DFT results

hydroxylated α-Al2O3(0001), with 15.3 bridging OH per nm², band of the bend of CH bonded to two C and Hf (the 5th highest in wavenumber of 8 such; 2 modes per cell) at the reacting site after the step O-H* + Hf(MeCp)2Me(OMe) → O-Hf(MeCp)2(OMe)* + CH4, 1.4 nm² cell by r2SCAN+rVV10 (remark: such values missed their lab check in r2SCAN+rVV10; the product may have lower forms) → harmonic wavenumber of the lowest mode in the band 948 cm-1, highest harmonic normal-mode frequency within the band 957 cm-1
8-formula-unit anatase TiO$_{2}$ cell containing 2 Y_Ti and 2 F_O, lowest in energy of the arrangements tried, relaxed to σ$_{ij}$ = 0, P$\bar{1}$ space group, indexed on the ideal anatase cell with a ≤ b by DFT-PBEsol (remark: the same calculation in r2SCAN+rVV10 missed its lab check; the anatase cell is partly reconstructed) → soft-mode frequency ω$_{s}$ in the a direction 92 cm-1, polar soft-mode frequency ω$_{SM}$ along b 82 cm-1, soft-mode wavenumber along c 142 cm-1, fraction of the a-axis ionic permittivity due to the soft mode 0.25, ratio of the soft-mode dielectric strength to the ionic permittivity along b 0.35, fractional soft-mode contribution to ε$_{ion}$ along c 0.13
elementary step *SiH$_{2}$F$_{2}$ → *SiH$_{2}$F + *F on tetragonal-phase MoSi$_{2}$(110) with mixed Mo/Si termination by RPBE//rev-vdW-DF2 (remark: it probably has a faster way to split) → forward barrier E$_{a}$,fwd, referenced to the adsorbed reactant 0.81 eV, apparent activation energy relative to the gas-phase reactant 0.25 eV
aqueous equilibrium [TaO(OH)4(H2O)]⁻ + C6H6O2 ⇌ [TaO(C6H4O2)(OH)2(H2O)]⁻ + 2 H2O, ligand, in any protonation state: catecholate by LC-ωPBE-D3(BJ)/SMD//B3LYP-D4 with no outer waters (remark: not checked against measurements, and ωB97M-V/SMD's mean absolute error on binding constants is 8.1 log units) → common logarithm of the reaction equilibrium constant at 25 °C 9.5
Al(N(CH$_{3}$)$_{2}$)3* on Al-terminated RuAl(100) by rev-vdW-DF2 → smallest bond length between Al of the adsorbate and Ru of the surface 2.65 angstrom, shortest Al-Al bond length at the adsorbate/surface interface 2.70 angstrom, smallest bond length between N of the adsorbate and Al of the surface 2.01 angstrom, longest Al-N bond length in the adsorbate 2.01 angstrom, longest C-N bond length in the adsorbate 1.48 angstrom
reactant complex of the gas-phase reaction Ru(C2H5)Cp(CO) + Si(OH)2(OSiH3)2 → RuH(OSi(OH)(OSiH3)2)(C2H5)Cp(CO), singlet; second reactant: a molecular model of a geminal silanol; surface modeled: silica by ωB97X-D3(BJ) → hydrogen–oxygen distance for the bond that the reaction cleaves 0.98 angstrom, MBO of the H–O bond that breaks in the reaction 0.86, distance between the Ru and H atoms that become bonded in the reaction 2.53 angstrom, MBO(Ru–H) for the bond formed during the reaction 0.04, distance between the Ru and O atoms that become bonded in the reaction 3.49 angstrom, MBO(Ru–O) for the bond formed during the reaction 0.00
interstitial H in amorphous In-Ga-Zn oxide (In:Ga:Zn = 10:1:1), 177-atom sample no. 3 by DD-PBE0 (remark: a learned potential made the glass; the activation energy is too high, to judge by measurements) → effective long-range hopping barrier with the deepest site as energy zero, charge +1 1.36 eV
*SiH$_{2}$OH → *SiHOH + *H over Ru(10$\bar{1}$1) by r2SCAN+rVV10//rev-vdW-DF2 (remark: the same calculation in rev-vdW-DF2 missed its lab check; the barrier may be far too high, as the path may not begin at the reactant's lowest pose) → forward barrier E$_{a}$,fwd, referenced to the adsorbed reactant 0.50 eV
4H-SiC, interstitial silver atom ($\mathrm{Ag_{i}}$), total magnetic moment 1 μB for q = 0 and 0 μB for q = -1, metastable configuration at q = -1 by DFT (r2SCAN) (remark: one charge is never the lowest (negative U); this method missed its lab check) → acceptor ionization energy (-1/0) 2.18 eV, trap depth E$_{c}$ − E$_{t}$ (-1/0) 0.43 eV
regular Si-O bond near the interface of SiO2 on the polar faces of GaN, 1.3 Å into the amorphous SiO2 from interface 1, the Ga face, (0001), of GaN against SiO2, total charge 0, reaction: Si-O + HF → Si-F + H-O by r2SCAN+rVV10 + transition-state theory with a kT/h prefactor (remark: one path at one site in one model; not checked against measurements) → base-10 logarithm of the zero-point-corrected forward rate in s⁻¹ at 125 °C -11.6, base-10 logarithm of the zero-point-corrected forward rate in s⁻¹ at 400 °C -1.3, log10 of the backward rate constant in s⁻¹, including ZPE correction, at 125 °C -15.0, log10 of the backward rate constant in s⁻¹, including ZPE correction, at 400 °C -3.3
hexagonal La$_{2}$O$_{3}$, oxygen divacancy (VO–VO), charge -2, spin 1, on the O site with 6 La at a mean 2.73 Å and the O site with 4 La at a mean 2.39 Å, about Cs symmetry, nucleus: La with 7 O at 2.35 to 2.80 Å, 5.36 Å from the atom with the most spin, mean of 2 alike by r2SCAN on HSE06 geometries → N↑ − N↓ in the atom's Voronoi cell 0.024 electrons
an adlayer of OH on Ni(111), 0.85 nm² cell by RPBE//rev-vdW-DF2 (remark: not checked against measurements) → E$_{f}$ per adsorbate at 1.2 nm⁻² (average, referenced to H$_{2}$O(g) and H$_{2}$(g)) 0.16 eV, E$_{f}$ per adsorbate at 4.7 nm⁻² (average, referenced to H$_{2}$O(g) and H$_{2}$(g)) 0.25 eV, E$_{f}$ per adsorbate at 7.1 nm⁻² (average, referenced to H$_{2}$O(g) and H$_{2}$(g)) 0.26 eV, E$_{f}$ per adsorbate at 9.4 nm⁻² (average, referenced to H$_{2}$O(g) and H$_{2}$(g)) 0.33 eV
Mo$_{5}$Si$_{3}$ in the amorphous state, melt-and-quench method by LDA on PBEsol geometries (remark: a learned potential made the glass) → electronic DOS N(ε$_{F}$) per atom 0.65 states/(eV atom), energy above the I4/mcm crystal 0.319 eV/atom
InGaZnO$_{4}$ in a low-density amorphous state at 5.53 g/cm³, O atom (of a hydroxyl; neighbours Ga at 1.93 Å (which has 4 O), In at 2.22 Å (5 O); H at 0.974 Å; 0.97 Å from the defect) at interstitial H (charge -1; as a hydroxyl; nearest metals In at 2.6 Å, Ga at 2.6 Å, Ga at 3.1 Å, In at 3.3 Å and Ga at 3.4 Å) by LAK on r2SCAN geometries (remark: such values missed their lab check; a learned potential made the glass; metals trap two of the electrons, and in HSE06 such forms are almost never as stable as charge +1; the sign means little, as η is near 1) → ¹⁷O QCC (C_Q) 6.73 MHz, quadrupole asymmetry parameter η 0.91
surface reaction cyclo[CH(SiCl)CHCHCHCH]* → cyclo[CH(Si)CHCHCHCH]* + Cl* over the Si-terminated (111) plane of NiSi$_{2}$ by optB88-vdW//rev-vdW-DF2 (remark: not checked against measurements) → reaction energy relative to isolated adsorbed species, without coadsorbate interactions -0.06 eV
α-quartz SiO2 (P3221), As on Si's site next to interstitial H, net spin 0 μB at charge +2 and 1 μB at charge +1 by DFT (r2SCAN) (remark: it has rearranged away from the named sites; one charge is never the lowest (negative U); the pair isn't bound at some charges; this method missed its lab check) → trap level E$_{t}$ − E$_{v}$ (+1/+2) 1.85 eV, trap depth E$_{c}$ − E$_{t}$ (+1/+2) 4.76 eV
Hg$_{3}$NbF$_{6}$ (P$\bar{3}$1m), r2SCAN-relaxed structure by r2SCAN + spin-orbit coupling + Boltzmann transport with a constant relaxation time (remark: the same calculation in r2SCAN missed its lab check on Hall coefficients for a constant mean free path; without dispersion, so weakly bound layers or chains may lie too far apart; the mean Hall coefficient's sign depends on the scattering that is assumed; may not be converged; so anisotropic that a polycrystal's value can lie far from the mean; numerically unsure, as it hardly conducts in one direction) → initial slope dρ_H/dB of the ordinary Hall resistivity for B ∥ a at 295 K (negative if electron-like) 5.69 ×10⁻¹⁰ m³/C, 295 K low-field ordinary Hall coefficient (B along c, electrons negative, holes positive) -2.08 ×10⁻¹⁰ m³/C, ordinary ⟨R$_{H}$⟩ (295 K, B → 0, orientation average) 3.10 ×10⁻¹⁰ m³/C
second intermediate in the aqueous cleavage of the Si-Si bond of Si(SiH3)2(OH)-SiH3 (a cluster model of silicon) by HF2⁻, 1 further explicit water, etchant at 1 mol/L, associative path; at this point: with the bond broken and a new group on the center by B3LYP-D4/C-PCM → distance between the central Si and the leaving Si 4.048 angstrom, new Si–F bond length 1.648 angstrom, angle θ between the newly formed bond and the bond to the leaving group (LG) 104 degrees
layered hexagonal AlN (layers constrained to be planar) co-doped with 4.17% Ti on the cation sublattice and 4.17% C on the anion sublattice, zero pressure, one Al$_{46}$Ti$_{2}$C$_{2}$N$_{46}$ SQS by DFT (r2SCAN) (remark: the same calculation in HSE06 missed its lab check) → computed band gap (counting any defect levels) 2.52 eV
SrTiO$_{3}$ in the perovskite structure with 1 Mg and 2 La substituting for Ti and Sr, respectively, per 4 f.u., lowest-energy configuration found, zero stress, space group P1, pseudocubic axes with a ≤ b ≤ c by DFT (LDA) (remark: not checked against measurements; the cell is polar, so this may be a frozen ferroelectric's response; omits the quantum motion that keeps real SrTiO3 non-polar; includes local shifts around the defects) → ionic polarization calculated from formal charges 8.7 μC cm⁻²
amorphous In-Zn mixed oxide with a molar In-to-Zn ratio of 1:1, hydroxyl's O at an O vacancy holding two H (charge +2) by HSE06 ΔSCF on r2SCAN geometries (remark: a learned potential made the glass; some sites aren't minima in HSE06) → dispersion (1 s.d.) of oxygen 1s core-level shifts among 4 sites 0.27 eV
WHF$_{4}$ → WF$_{4}$ + H (gas phase) by ωB97M-V//ωB97X-D3(BJ) (remark: not checked against measurements) → ΔE$_{diss}$(0 K) 2.28 eV
silicon (100) surface in the 2×1 reconstruction with one fluorine atom at each end of every dimer, etch step (*Si)SiF3 + H2O(g) → *SiH + SiF3(OH)(g) (H2O breaking the last Si-Si back bond; once the site has reacted with 2 F2), computational cell spanning 1.18 nm² in the surface plane by r2SCAN+rVV10 (remark: its k-points omit Γ, so the gap may be too wide) → HOMO level of the slab before the etch step (E$_{vac}$ = 0) -6.89 eV, lowest unoccupied level of the slab relative to the vacuum level before reaction -5.26 eV
Si vacancy close to the interface of a Si$_{0.75}$Ge$_{0.25}$ epilayer pseudomorphically strained to Si(001), depth in Si$_{0.75}$Ge$_{0.25}$ = 0.7 Å relative to interface 1, first-shell neighbours 1×Ge, 3×Si by hybrid DFT (HSE06) (remark: one site in one model; this method missed its lab check) → energy of the 0/-1 transition level relative to the valence-band edge of Si$_{0.75}$Ge$_{0.25}$ 0.48 eV, trap level (0/-1) below E$_{C}$ of Si$_{0.75}$Ge$_{0.25}$ 0.43 eV, thermodynamic transition level ε(0/-1) relative to the Si valence band maximum 0.74 eV, distance of the (0/-1) trap level below E$_{C}$ of Si 0.39 eV, energy of the -1/-2 transition level relative to the valence-band edge of Si$_{0.75}$Ge$_{0.25}$ 0.69 eV, trap level (-1/-2) below E$_{C}$ of Si$_{0.75}$Ge$_{0.25}$ 0.22 eV
pristine TiC(100) against an amorphous HfO$_{2}$ surface carrying 6.7 OH groups per nm², initial uptake of MoO2Cl2 after the inhibitor (dimethylamino)trimethylsilane (100 Pa; a full layer wherever it stays), P$_{prec}$ = 10 Pa by transition-state theory on optB88-vdW//r2SCAN+rVV10 (no better than guessing on published processes) (remark: r2SCAN+rVV10 missed its lab check on sticking probabilities; first steps on ideal surfaces, not a film's selectivity; one patch of a glass that a learned potential made; this approach missed its lab check on selectivity) → log10(rate on TiC(100) / rate on HfO$_{2}$) at 250 °C 2.3
W (Pm-3n), dissolved Cu by PBEsol on r2SCAN geometries (remark: the same calculation in r2SCAN missed its lab check on differences between solutes) → equilibrium activation energy for diffusion by the vacancy mechanism, relative to its most stable site 6.57 eV
Mo (Im$\bar{3}$m), freestanding 1.42-nm-thick (100)-oriented thin film, number of atomic layers: 9, T: 300 K, transport axis: [001] by DFT (r2SCAN) (remark: not checked against measurements) → ballistic conductance per unit width at E − E$_{F}$ = -0.2 eV 15.4 G₀/nm, ballistic conductance per unit width at E − E$_{F}$ = -0.1 eV 16.0 G₀/nm, ballistic conductance per unit width at E − E$_{F}$ = +0.1 eV 18.3 G₀/nm, ballistic conductance per unit width at E − E$_{F}$ = +0.2 eV 17.6 G₀/nm
fluorite-type AuGa$_{2}$, r2SCAN-relaxed structure by HSE06 + Boltzmann transport with a constant mean free path (remark: the same calculation in r2SCAN missed its lab check) → ordinary R$_{H}$ (295 K, B → 0) 0.178 ×10⁻¹⁰ m³/C
gas-phase reaction Ga(iPr)3 + H2O → Ga(iPr)2(OH) + C3H8 by PBE0-D3(BJ) (remark: not checked against measurements) → molar enthalpy of reaction, Δ_rH_m, at 298 K -91.9 kJ mol⁻¹, ΔrS(298 K, 1 bar) 25 J/(mol K)
bare anatase TiO2(101), ordered monolayer of the thiol C6H6S (R-SH → RS* + H*, R = phenyl, H* on a surface anion) by r2SCAN+rVV10 on rev-vdW-DF2 geometries (remark: this kind of calculation missed its lab check; at one density or more, protons moved, so the layer isn't quite the equation's product) → most stable coverage by energy per molecule (among 2.58, 3.45 and 5.17) 2.58 molecules/nm²
ScOs$_{3}$B$_{4}$ (Cmcm), at the r2SCAN equilibrium geometry, lattice constants ordered a < c < b by LAK + Boltzmann transport with a constant mean free path (remark: not checked against measurements) → Δρ$_{⊥}$/ρ$_{0}$ (orbital, averaged over three axes, Bλ = 100 T·nm) 0.53 %, Δρ$_{⊥}$/ρ$_{0}$ (orbital, averaged over three axes, Bλ = 1000 T·nm) 27 %, longitudinal orbital MR (three-axis average, field × mean free path = 100 T nm) 0.14 %, longitudinal orbital MR (three-axis average, field × mean free path = 1000 T nm) 7.1 %
amorphous phase of In-Ga-Zn-O with 4:1:1 cation stoichiometry, O atom (neighbours Ga at 1.90 Å (which has 4 O), In at 2.23 Å (5 O), In at 2.26 Å (6 O), In at 2.28 Å (6 O); 3.59 Å from the defect) at an O vacancy holding one H (charge -1; as H on metal; the missing O was bonded to 1 In and 2 Ga; nearest metals Zn at 1.7 Å, In at 1.8 Å, In at 2.3 Å, In at 2.4 Å and Ga at 3.5 Å) by HSE06 on r2SCAN geometries (remark: such values missed their lab check; a learned potential made the glass; metals trap two of the electrons, and in HSE06 such forms are almost never as stable as charge +1) → ¹⁷O QCC (C_Q) 2.21 MHz, quadrupole asymmetry parameter η 0.17